At the HSE06 level, NbMnRuIr (space group F-43m) (-0.5% equibiaxial strain in (111)) shows a net magnetic moment μ of 1.23 Bohr magnetons per atom.

According to HISS, ErCu4Zn (space group F-43m) has a net magnetic moment μ of 0.51 Bohr magnetons per atom.

According to HSE06, BaIrPdO6 (space group P312) (-2.4% equibiaxial strain in (0001)) has a net magnetic moment μ of 0.33 Bohr magnetons per atom.

According to LDA, Ti3Rh2Pd (space group P4/mmm) has a net magnetic moment μ of 0.00 Bohr magnetons per atom.